{"formula": "LiLa2NbO6", "sg": "P21/c", "xc": "r2SCAN+D3(BJ)", "calculated smallest direct gap [eV]": 4.043}
{"formula": "Ba3Mg3Sb2AsH3", "sg": "R3", "xc": "HSE06", "calculated smallest direct gap [eV]": 2.757}
{"formula": "Be2MgHgSe4", "sg": "I-4", "case": "using the Be2CdHgSe4 cell parameters", "xc": "mTASK", "calculated smallest direct gap [eV]": 2.671}
{"formula": "In2As2STe5", "sg": "R3m", "xc": "BEEF-vdW", "calculated smallest direct gap [eV]": 0.375}
{"formula": "Mg2OS", "sg": "Pmmn", "xc": "r2SCAN", "calculated smallest direct gap [eV]": 3.932}
{"formula": "GaAl2P3", "sg": "I-4m2", "case": "(001) in-plane biaxial strain of +1%", "xc": "PBEsol", "calculated smallest direct gap [eV]": 1.597}
{"formula": "MgHg2Zn5S8", "sg": "P3m1", "xc": "revTPSS", "calculated smallest direct gap [eV]": 0.813}
{"formula": "CuAu-ordered CuInSe2", "xc": "HSE12s", "calculated smallest direct gap [eV]": 0.898, "expt.": "CuInSe2 (chalcopyrite, I-42d): band gap = 1.04 eV"}
{"formula": "irarsite (IrAsS)", "sg": "P213", "xc": "rev-vdW-DF2", "calculated smallest direct gap [eV]": 2.117}
{"formula": "PbZn3SeTe3", "sg": "Pmm2", "xc": "r2SCAN+rVV10", "calculated smallest direct gap [eV]": 1.764}
{"formula": "ZnWN2", "sg": "P63/mmc", "case": "(10-10) in-plane biaxial strain of -2.25%", "xc": "MN12-SX", "calculated smallest direct gap [eV]": 2.515}
{"formula": "NaLuPo2", "sg": "R-3m", "case": "+1.6% [11-20] uniaxial strain", "xc": "DD-PBE0", "calculated smallest direct gap [eV]": 1.935}